When tricarbonyl(2,3-dimethylbutadiene)ruthenium adsorbed on a full inhibitor layer of acetic acid (bound by AcOH + OH* → C2H3O2* + H2O; 3.4 per nm²) on OH-terminated amorphous SiO2 (4.1 OH nm⁻²) (10 Pa gas pressure, 1.45 nm² cell) is calculated with transition-state theory on ωB97M-V//r²SCAN+rVV10 (remark: not checked against measurements; one patch of a glass that a learned potential made; the slab has a lower form; with estimated vibrations), the log10 of the equilibrium fractional coverage by the intact molecule, ignoring reactions (250 °C) is -7.3.